Calculated properties

[r2SCAN meta-GGA] hexagonal PbRuO3 (space group P63mc): energy of formation = -1.1 eV per atom
[r2SCAN meta-GGA] monoclinic Na5RuO4 (space group C2/m): energy of formation = -1.5 eV per atom